Simulation summary

With r2SCAN+rVV10, we obtain for Cu2MgSiTe4 (space group I-42m) a √⟨u_c²⟩ of Cu at 298 K of 0.139 Å, a square root of the mean-square displacement (MSD) of Cu along an axis normal to c at 298 K of 0.133 Å, a √⟨u_c²⟩ of Mg at 298 K of 0.142 Å, a square root of the mean-square displacement (MSD) of Mg along an axis normal to c at 298 K of 0.127 Å, a √⟨u_c²⟩ of Si at 298 K of 0.098 Å and a square root of the mean-square displacement (MSD) of Si along an axis normal to c at 298 K of 0.104 Å.